Ca2ScPd3 intermetallic in P4/mmm, no. 123; DFT-PBEsol; average volume per atom 19.7 Å³/atom